Computed values

crystal; space group; functional; result
PbY2ZrO6; No. 146; hybrid DFT (HSE06); calculated band gap 4.10 eV
LaCmAu2; No. 59; DFT (r2SCAN); formation energy -0.85 eV/atom